First-principles data

Task: estimate the r²SCAN result for Sr2Pd6In in C2/m.
Answer: ε_2 at 3 eV excluding the intraband (Drude) term 8.9 and ε_2 at 5 eV excluding the intraband (Drude) term 5.3

Q: What does r²SCAN give for the calcium lanthanum sulfide CaLaS2 in P4/mmm, #123?
A: The ε_2 at 3 eV excluding the intraband (Drude) term is 0.64 and the ε_2 at 5 eV excluding the intraband (Drude) term is 4.0.

Q: What does r²SCAN give for the Dy-Al compound Dy2Al in Pnma, #62?
A: The ε_2 at 0.5 eV excluding the intraband (Drude) term is 52, the ε_2 at 0.75 eV excluding the intraband (Drude) term is 41, the ε_2 at 1 eV excluding the intraband (Drude) term is 35, the ε_2 at 1.25 eV excluding the intraband (Drude) term is 33, the ε_2 at 1.5 eV excluding the intraband (Drude) term is 24 and the ε_2 at 2 eV excluding the intraband (Drude) term is 19.

Task: estimate the r²SCAN result for the Zr-Rh-Cd compound Zr2Rh3Cd in P-3m1, #164.
Answer: ε_2 at 0.5 eV excluding the intraband (Drude) term 50, ε_2 at 0.75 eV excluding the intraband (Drude) term 25, ε_2 at 1 eV excluding the intraband (Drude) term 23, ε_2 at 1.25 eV excluding the intraband (Drude) term 19, ε_2 at 1.5 eV excluding the intraband (Drude) term 21 and ε_2 at 2 eV excluding the intraband (Drude) term 16